DFT results

| Crystal | Space group | Method | Remark | Energy difference ΔE with respect to the R3m ordered configuration [meV per atom] |
|---|---|---|---|---|
| GaAlAs2 | F-43m | MACE-MPA-0 (machine-learned potential) | - | 0.154 |
| InAlP2 | Ima2 | SevenNet-l3i5 (machine-learned potential) | - | -10.51 |
| Zn2SSe | P-4m2 | MACE-MPA-0 (machine-learned potential) | - | -1.314 |
| TaSSe | C2 | LDA | doubtful: it includes the strain energy of another functional's geometry | -6.834 |
| GaAlP2 | F-43m | GFN1-xTB (tight binding) | - | 0.022 |
| GaB3SbAs3 | Ima2 | PBEsol | - | 11.31 |